TlPdBr3 in C2/c
functional: r2SCAN+rVV10
effective mass of electrons: 0.62 mₑ

HgSnF6 in R-3
functional: r²SCAN
effective mass of electrons: 0.54 mₑ

SrMoF7 in P21
functional: r2SCAN+U
effective mass of electrons: 47.00 mₑ

Tl2NbBr4Cl2 in C2/m
functional: r2SCAN+rVV10
effective mass of electrons: 4.90 mₑ

Ba4NiSbO8 in Cmmm
functional: r2SCAN+U
effective mass of electrons: 5.00 mₑ

Sc(NO3)2(OH)·3H2O in P-1
functional: r2SCAN+rVV10
effective mass of electrons: 3.70 mₑ

KLiPa2S6 in R3
functional: r2SCAN+rVV10
effective mass of electrons: 13.00 mₑ

BaAlSiH in P3m1
functional: r²SCAN
effective mass of electrons: 0.42 mₑ